Calculated properties

Si–O bond breaking mediated by two HF in the SiO2 model compound Si(OSiH3)(OH)F-OSiH3 in water, microsolvated by 3 additional H2O, c(preassociated etchant) = 1 mol/L, associative path | LC-ωPBE-D3(BJ)/SMD//B3LYP-D4 (remark: this method missed its lab check) | complexation free energy at 25 °C (reactant complex minus separated reactants): 27.1 kJ mol⁻¹ | Gibbs free energy of the first transition state (Si-F bond formation) relative to the separated reactants at 25 °C: 53.8 kJ mol⁻¹ | free energy of intermediate 1 (adduct) at 25 °C with respect to the separated reactants: 34.5 kJ mol⁻¹ | relative Gibbs energy of TS2 (3 H transfers, 25 °C, separated reactants = 0): 38.8 kJ mol⁻¹ | second-intermediate free energy referenced to the free reactants (adduct, 25 °C): 36.9 kJ mol⁻¹ | G(TS3, Si-O breaking) − ΣG(isolated reactants) at 25 °C: 52.1 kJ mol⁻¹